Task: estimate the r2SCAN+rVV10 result for AuClI2Rb4 (space group P2/m).
Answer: energy of formation -1.45 eV/atom

Task: estimate the r2SCAN result for Cu2F5 (space group P-1).
Answer: energy of formation -1.72 eV/atom

Task: estimate the r2SCAN result for AgGe2SiSr2 (space group Fmmm).
Answer: energy of formation -0.57 eV/atom

Q: What does r2SCAN give for F2La2OSe (space group P63/m)?
A: The energy of formation is -3.78 eV/atom.